First-principles data

optB88-vdW//rev-vdW-DF2 gives the reaction CH3OH* → CH2OH* + H* on Ir(111) precovered with 2.9 PF3 per nm² (1.03 nm² cell) (remark: the same calculation in rev-vdW-DF2 missed its lab check on clean surfaces' barriers) a barrier height from the adsorbed reactant to the transition state of 0.85 eV, a reverse barrier height, Eb,rev, from products at infinite separation on the surface of 0.99 eV and a transition-state destabilisation relative to the clean surface, both energies referenced to the gas (positive = less stable) of -0.06 eV. DFT-PBEsol predicts that the band of the Si-N stretch of NH2 bonded to Hf and Si (the lower in wavenumber of 2 such; 2 modes per cell) at the reacting site before the step N-HfCl2(NH2)* + NH3 → N-HfCl(NH2)2* + HCl (earlier: HfCl4 binds at N-H and loses Cl as HCl, then NH3 replaces the grafted group's Cl with NH2, releasing HCl) on NH2/NH-terminated β-Si3N4(0001) (6.0 NH2 nm⁻², 6.0 NH nm⁻²) (simulation cell of 1.5 nm²) (remark: not checked against measurements; less sure, as it couples to atoms that were held) has an infrared band strength per cell for out-of-plane polarisation of 1.3 km/mol. DFT-PBEsol gives the band of the Si-O stretch of O bonded to Al and Si (mixed with the Al-O stretch of O bonded to Al and Si; one mode per cell) at the reacting site before the step Al-O-H* + Hf(NMe2)4 → Al-O-Hf(NMe2)3* + HNMe2 (earlier: AlMe3 monomer binds at O-H and loses Me as CH4, then H2O replaces the grafted group's Me with OH, releasing CH4 (twice)) on α-cristobalite SiO2(101) with 4.9 single silanols per nm² (1.6 nm² cell) (remark: such values missed their lab check in r2SCAN+rVV10) a harmonic frequency of 1095 cm^-1. rev-vdW-DF2 on r2SCAN+rVV10 geometries gives the reaction Hf-O + CH3OH → Hf-OCH3 + H-O of one molecule with one Hf-O bond in HfSiO4 glass (attack on Hf bonded to 6 O, cleaving one typical 2.02 Å bond to O that links 3 Hf, at 113° and 147° to that bond) (remark: not checked against measurements; a learned potential made the glass; other bonds change too; the search is unsure in glasses with a metal) a reactant complex energy with respect to the isolated molecule and the empty glass of 0.32 eV. r2SCAN+rVV10 gives Al(111) with one in four surface atoms substituted by W (remark: the added element's arrangement is assumed) a WF of 4.23 eV. HSE06-D3(BJ)//r2SCAN+rVV10 with a CCSD(T) cluster correction predicts that the etch step (*C)3Si• + NF3(g) → (*C)3SiF + NF2(g) (the dangling bond taking F from NF3) on 4H-SiC(0001), with one H on each top Si atom (0.98 nm² cell) (remark: this method missed its lab check on barriers; on the hexagonally stacked one of this polytype's two terraces; semilocal DFT tends to lower or remove radicals' barriers) has a barrier height ΔE‡ above the adsorbed pre-reaction complex of 0.31 eV, a relative TS energy (separated reactants = 0) of 0.19 eV, an activation barrier in the backward direction from an intermediate of 4.58 eV and an overall reaction barrier, taken as the greatest climb from any state to a later one on the energy profile including desorption of 0.31 eV. DFT-r2SCAN predicts that an O atom (bonded to 2 In and 1 Ga; 3.83 Å from the defect) at an O vacancy holding one H (charge -1; as H on metal; the missing O was bonded to 2 In and 2 Zn; nearest metals Zn at 2.0 Å, In at 2.0 Å, Zn at 2.2 Å, In at 2.4 Å and Zn at 3.1 Å) in amorphous InGaZnO_x (In/Ga/Zn molar ratio 5/1/6) (remark: such values missed their lab check; a learned potential made the glass; it may ionize in a larger cell; metals trap two of the electrons, and in HSE06 such forms are almost never as stable as charge +1) has a ¹⁷O C_Q of 4.64 MHz and a η (EFG) of 0.46. DFT-PBEsol predicts that the O_i–C_Ge center in Ge (Cs-symmetric defect with net charge 0, using measured cell parameters) has a mean O–Ge distance over 2 neighbors of the defect O atom in a 64-site cell with one k-point of 1.780 Å and a mean C–Ge distance over 4 neighbors of the defect C atom in a 64-site cell with one k-point of 2.074 Å. RPBE on r2SCAN geometries gives vacancy-assisted rhodium migration in NbB2 (P6/mmm) (Nb-site substitutional–vacancy pair, vacancy also on the Nb site) (remark: not checked against measurements; activation energies built on it missed their lab check) a migration energy in the (001) plane of 4.47 eV, an upper bound on the migration barrier for three-dimensional diffusion of 7.51 eV and a highest saddle-point energy for solute jumps, relative to the most stable solute–vacancy pair of 1.44 eV. DFT-PBEsol predicts that a single Hf adatom at a close-packed step of Rh(100) (remark: the same calculation in r2SCAN+rVV10 missed its lab check on metal adatoms) has an Ead at the lower side of the step edge (isolated-atom reference, negative = stable) of -9.430 eV. RPBE on r2SCAN geometries gives Zr migration by the vacancy mechanism in MoSi2 (I4/mmm) (on Mo's site, paired with a vacancy of Mo) (remark: not checked against measurements; may not be converged with the cell's size) a binding energy of the solute–vacancy pair (positive values mean binding) of 0.09 eV. r2SCAN ΔSCF predicts that the Y_Hf–Al_Hf center in baddeleyite-type HfO2 (charge -2, atom: Y with 7 O at 2.16 to 2.42 Å, part of the defect) (remark: such values missed their lab check, which had only other elements) has an Y 3d core-level shift with respect to Y_Hf in the -1 charge state of 0.06 eV, an initial-state term of ΔEB(Y 3d) (reference: Y on the Hf site, defect charge -1) of 0.07 eV and a final-state contribution to the Y 3d core-level shift relative to Y on the Hf site in charge state -1 of -0.01 eV. PBE0-D3(BJ)/SMD//B3LYP-D4 predicts that NH2OH + Ge(OH)3(GeH3) → Ge(OH)3(ONH2) + GeH4 (in water) (undissociated solutes at 1 mol L⁻¹ in pure water, no explicit solvent molecules) (remark: checked against only a few measurements) has a Gibbs free energy change for the reaction at 25 °C of 15.9 kJ mol⁻¹. RPBE//rev-vdW-DF2 predicts that the reaction Co(iPr-dad)2* → Co(CH3CH(CH3)NCHCNCH(CH3)CH3)(iPr-dad)* + H* on Co/Si-terminated CoSi(100) precovered with 3.8 I per nm² (1.56 nm² cell, iPr-dad: 1,4-diisopropyl-1,4-diazabutadiene) (remark: the search may have missed a lower arrangement of the layer; it binds differently on the clean surface) has a transition-state destabilisation relative to the clean surface, both energies referenced to the gas (positive = less stable) of 0.87 eV. PBEsol on HSE06 geometries predicts that O on N's site next to a vacancy of B in h-BN (P63/mmc) (at the measured lattice, charge -1, spin 1/2, about C2v symmetry, nucleus: B with 3 N at 1.43 to 1.45 Å, 3.77 Å from the atom with the most spin, mean of 2 alike) has an isotropic component of the boron-11 hyperfine interaction of 2.40 MHz, an A_dip(¹¹B) (A∥ = A_iso + 2A_dip) of 0.57 MHz, a ¹¹B quadrupolar coupling constant CQ of 3.43 MHz and a Voronoi spin population of the atom of 0.002 electrons. ωB97M-V/SMD//B3LYP-D4 gives acid hydrolysis of the Si–C bond in the low-k organosilicate cluster model Si(CH3)(OH)2-CH3 by aqueous H3O⁺ (3 extra explicit H2O, [etchant] = 1 M, direct, adduct-free alternative to the lowest pathway found) (remark: this method missed its lab check; probably too high, as the hydronium must stay beside the bond) a largest free energy barrier at 25 °C measured from the reactants or any preceding minimum of 174.5 kJ mol⁻¹. DFT-r2SCAN gives Pca2₁ Hf0.5Zr0.5O2 with 6.25% Lu on cation sites, compensated by vacancies on 1.56% of O sites ((001) film, 0% biaxial strain, Hf15Zr15Lu2O63 SQS cell, homogeneous polarization switching via Pbcm with O crossing the cation planes) (remark: the same calculation in r2SCAN+rVV10 missed its lab check; real films switch at far lower fields) an intrinsic coercive field for forward switching, from the steepest slope of the energy path of 18.1 MV/cm and a theoretical intrinsic coercivity from the steepest slope of the polarization-reversal path, backward of 17.8 MV/cm. DFT-r2SCAN predicts that WC (P-6m2) (WC-type structure, in hydrostatic tension) has a bond distance r_W–C (bond with the largest elongation, mean linear strain 10%) of 2.414 Å. DD-RSH-CAM gives Pt on Cd's site in Mg3CdTe4 (P-43m) (an ordered alloy) (remark: spin-orbit coupling matters here, and is left out; less sure for a partly filled d or f shell) a trap level Et − Ev (+/0) of 0.75 eV, a trap depth Ec − Et (+/0) of 2.61 eV, a trap level Et − Ev (0/-) of 1.81 eV, a trap depth Ec − Et (0/-) of 1.54 eV, a trap level Et − Ev (-/2-) of 2.85 eV and a trap depth Ec − Et (-/2-) of 0.51 eV. r2SCAN+rVV10 gives rock salt-type ZnO:Na,Ga (8.33% Na, 8.33% Ga, relative to all cations) (fully relaxed, single Zn40Na4Ga4O48 SQS) an effective coordination number of zinc of 5.8, an average bond length lav of Zn of 2.125 Å, an effective coordination number of gallium of 5.9, an average bond length lav of Ga of 2.015 Å, an effective coordination number of sodium of 6.0 and an average bond length lav of Na of 2.260 Å. DFT-HSE06 predicts that the N_O defect in bixbyite In2O3 (Ia-3) (charge +2, spin 1/2, about C1 symmetry, nucleus: In with 5 O at 2.11 to 2.23 Å and 1 N at 2.32 Å, 2.32 Å from the atom with the most spin) has an indium-115 quadrupole coupling constant eQV_zz/h of 148 MHz, a quadrupole asymmetry parameter of 0.59, a Voronoi spin population of the atom of -0.002 electrons, a s-orbital spin population in the atom's PAW sphere of -0.004 electrons, a spin-up minus spin-down p occupation in the atom's PAW sphere of -0.001 electrons and a Nd↑ − Nd↓ in the atom's PAW sphere of 0.003 electrons. r2SCAN+rVV10//rev-vdW-DF2 predicts that the reaction Ta((CH3)3CN)(N(CH3)2)2(NH2)* → Ta((CH3)3CN)(HN(CH3)2)(N(CH3)2)(NH)* on N-terminated ε-TaN(10-11) (remark: the same calculation in rev-vdW-DF2 missed its lab check; the barrier may be far too high, as the path may not begin at the reactant's lowest pose) has a barrier height from the adsorbed reactant to the transition state of 1.32 eV. LAK on r2SCAN geometries predicts that a Ga atom (bonded to 4 O; 3.53 Å from the defect) at an O vacancy holding one H (charge -1; as H on metal; the missing O was bonded to 3 In; nearest metals In at 1.7 Å, In at 1.8 Å, In at 2.2 Å, Zn at 3.1 Å and In at 3.2 Å) in InGaZnO4 in the amorphous phase (remark: such values missed their lab check; a learned potential made the glass; it may ionize in a larger cell; metals trap two of the electrons, and in HSE06 such forms are almost never as stable as charge +1) has a ⁷¹Ga quadrupolar coupling constant C_Q of 14.1 MHz. RPBE + harmonic transition-state theory on rescaled r2SCAN geometries and vibrations predicts that an additional O atom in a-Zr41Si11N48 (neglecting quantum-mechanical tunneling, mean for the set of cells) (remark: not checked against measurements; a most stable site has a host atom moved to another place, and a lower one may have been missed; the glass itself settled at a site, which makes this unsure; leaves out a cell with no converged saddle; for H in metallic glasses such barriers are mostly above the measured ones; a learned potential made the glass; may be off by several orders of magnitude) has a log10 of the diffusion coefficient in m²/s at 25 °C of -46.9, a log10 of the diffusion coefficient in m²/s at 100 °C of -38.7 and a log10 of the diffusion coefficient in m²/s at 400 °C of -24.4. r2SCAN+rVV10 gives the reaction GaCl3(g) → GaCl2* + Cl* (dissociative adsorption; GaCl2 goes to the N rest atom and Cl to the Al adatom) at an adatom and the nearest rest atom (bare Al and bare N) on clean AlN(000-1)-(2×2) with Al adatoms (surface supercell of 1.00 nm²) a ZPE correction to the activation barrier, relative to the adsorbed state of -0.04 eV, a zero-point correction to ETS, with the separated reactants as the zero of energy of -0.01 eV and a ΔE_ZPE of adsorption, prior to reaction of 0.03 eV. DFT-r2SCAN gives the Sn_Ga–C_O center in monoclinic Ga2O3 (ground-state structure at each charge state q) (remark: its two charges lie on unlike sites or axes; not checked against measurements) a trap level Et − Ev (+/-) of 2.27 eV, a rate of change with pressure of ET − EV for the (+1/-1) level of 16 meV/GPa and a pressure coefficient of EC − ε(+1/-1) of 29 meV/GPa. DFT-HSE06 gives a C dangling bond (backed by three Si, a C adatom on the hollow site) with added H near the interface of SiO2 on the polar faces of 4H-SiC (model 3) (d = 0.4 Å into a-SiO2 from interface 1, 4H-SiC(0001) Si face / a-SiO2) (remark: one site in one model; this method missed its lab check) an isotropic Si-29 hyperfine coupling constant of the atom with the largest spin density, charge state -1 of -672.9 MHz. r2SCAN with HSE06 band edges gives the Ta_C defect in Si2CN4 (Aea2) (remark: spin-orbit coupling matters here, and is left out; less sure for a partly filled d or f shell; the carriers may be the host's own; a charge may not be stable; the host's gap may be too narrow; this method missed its lab check) a trap level Et − Ev (-/2-) of 4.33 eV and a trap depth Ec − Et (-/2-) of 1.44 eV. r2SCAN+rVV10//rev-vdW-DF2 gives cyclo[C(CH3)(SiCl2)CHCHCHCH]* splitting into (MeCp)* and SiCl2* on ScSi(010) (Sc/Si termination, axes c < a < b) (remark: not checked against measurements) an energy change of the surface reaction, each species adsorbed on its own of -1.61 eV. transition-state theory on PBEsol predicts that a single silver adatom at the B-type step edge, with its triangular microfacet, on zirconium (0001) (remark: the same calculation in r2SCAN+rVV10 missed its lab check on barriers; the prefactor is assumed, and may be tenfold off) has an exchange rate per path for step descent at 25 °C of 780000 s⁻¹, an exchange rate per path for step descent at 100 °C of 1.4e+07 s⁻¹, an exchange rate per path for step descent at 250 °C of 3.7e+08 s⁻¹ and an exchange rate per path for step descent at 400 °C of 2.3e+09 s⁻¹. DFT-HSE06 predicts that the V_Ga–Sn_Ga center in GaAs (charge 0, spin 1, about Cs symmetry, nucleus: As with 4 Ga at 2.45 to 2.47 Å, 7.87 Å from the atom with the most spin, mean of 2 alike) (remark: probably depends on the cell's size) has a ⁷⁵As nuclear quadrupole coupling constant of 16.6 MHz, a quadrupole asymmetry parameter of 0.41, a Voronoi spin population of the atom of 0.041 electrons, a s-orbital spin population in the atom's PAW sphere of 0.001 electrons and a spin-up minus spin-down p occupation in the atom's PAW sphere of 0.025 electrons. r2SCAN with HSE06 band edges gives the Pt_Ge defect in quartz-type GeO2 (remark: spin-orbit coupling matters here, and is left out; less sure for a partly filled d or f shell; the host's gap may be too narrow) a trap level Et − Ev (-/2-) of 4.95 eV and a trap depth Ec − Et (-/2-) of 0.54 eV.